Computed values

Q: What does DFT (PBEsol) give for Mo4CrMn3 (P4/mmm)?
A: The magnetic moment per atom is 0.00 μ_B/atom.

Task: estimate the DFT-LDA result for CoNi4Al5 (P3m1) (-3.6% biaxial strain in the (0001) plane, other dimensions held).
Answer: magnetic moment per atom 0.08 μ_B/atom

Q: What does HSE06 hybrid DFT give for HoIn2O4Cl (P4/mmm)?
A: The magnetic moment per atom is 0.50 μ_B/atom.

Task: estimate the DFT-LDA result for IrAuF6 (R-3).
Answer: magnetic moment per atom 0.11 μ_B/atom

Q: What does DFT (PBEsol) give for C12H36Br2P4Tc (I-42m) (at 2 gigapascals)?
A: The magnetic moment per atom is 0.02 μ_B/atom.

Task: estimate the r2SCANh result for KYNiCl6 (P312).
Answer: magnetic moment per atom 0.22 μ_B/atom

Q: What does HSE12 give for Mn6C2O (P42/mnm)?
A: The magnetic moment per atom is 2.40 μ_B/atom.

Task: estimate the DFT (PBEsol) result for Mn8Co10NiPd (I4/mmm) (+2.4% biaxial strain in (001), no Poisson relaxation).
Answer: magnetic moment per atom 1.80 μ_B/atom